Calculated properties

Formula; Symmetry; Case; Method; Si-F-Zn angle [deg]
diamond cubic Si; Fd-3m; F_{i}–Zn_{Si} complex, charge -1, C1 symmetry, atom: the defect's F, with 1 Si and 1 Zn as neighbours; r²SCAN; 162